DFT results

When W substituting for Al at the coincidence interface of Al3Sc(111) with two sheets of graphene (one solute atom per 0.87 nm², matched at 3:16 surface cells, rotated by 30°, graphene strained by 1.8% and 1.8%) is calculated with r2SCAN+rVV10 (remark: not checked against measurements; an idealized interface, with no sites tried inside the graphene), the impurity segregation energy at the most favourable site with respect to a substitutional lattice site in bulk Al₃Sc (negative = exothermic) is 0.11 eV.